At the r2SCAN shifted to the HSE06 gap level, RbNa(O2)2 [P-1] shows a refractive index at 589 nm (at 42° from a) of 1.66, a refractive index at 589 nm (at 30° from c) of 1.73 and a refractive index at 589 nm (at 46° from b) of 2.15.